Benchmark for Yb2C3 (I-43d)

Density: experiment: 9.65 g/cm³ (Pu2C3 type, X-ray density; prepared at 70 kbar, 1300 C, X-ray diffraction) | calculated: r²SCAN 9.36 g/cm³